Simulation summary

Nowotny–Juza lithium zinc arsenide
functional: PET-OMAD-S (machine-learned potential)
arithmetic mean of the Voigt and Reuss shear moduli: 41.46 GPa
Young's modulus E in the Hill approximation: 100.3 GPa
elastic constant C11: 103.3 GPa
elastic constant C12: 34.75 GPa
elastic constant C44: 47.07 GPa
highest Gamma-point phonon wavenumber of the calculated cell: 364.7 cm-1

Ru2 Ta1 Ti1 (space group #123)
functional: r²SCAN
average DOS within approximately ±0.2 eV of the Fermi level: 0.769 states/eV per atom
average electron speed at the Fermi level: 3.547 10⁵ m/s
arithmetic mean of the Voigt and Reuss shear moduli: 91.15 GPa
Young's modulus E in the Hill approximation: 243.8 GPa
elastic constant C11: 372.8 GPa
elastic constant C12: 178.3 GPa

NaCl-type barium sulfide, +2% biaxial strain in the (001) plane, other dimensions held
functional: GGA-PBEsol
remark: doubtful
average electron effective mass: 0.43 m_0

tungsten (W)
functional: r²SCAN
average DOS within approximately ±0.2 eV of the Fermi level: 0.393 states/eV per atom
average electron speed at the Fermi level: 8.634 10⁵ m/s

cubic barium fluoride (space group #225)
functional: LDA
isotropic Poisson ratio (VRH): 0.332
longitudinal sound speed in the polycrystalline material: 4.560 km s⁻¹
transverse wave speed cT in a polycrystalline solid: 2.286 km s⁻¹
ΘD (elastic): 289.2 K
measured: Poisson's ratio 0.31 (cubic, 293 K, polycrystal average from single-crystal data), longitudinal speed of sound 4.342 km/s (fluorite, 298 K, Hill average, pulse superposition), transverse speed of sound 2.284 km/s (fluorite, 298 K, Hill average, pulse superposition), Debye temperature 282 K (cubic)

Al1 Ga2 N3 (space group #156)
functional: GGA-PBEsol
bulk modulus K: 193 GPa

gallium phosphide (GaP), +0.8% biaxial strain in the (001) plane
functional: GGA-PBE
orientationally averaged effective hole mass (harmonic average): 0.208 m_0
strain energy: 1.151 meV atom⁻¹
mean biaxial stress (tension positive): 1.081 GPa
measured: unstrained GaP (zincblende, F-43m): hole mass 0.62 m_e

rhombohedral barium titanate
functional: r²SCAN
remark: doubtful
orientationally averaged effective hole mass (harmonic average): 1.210 m_0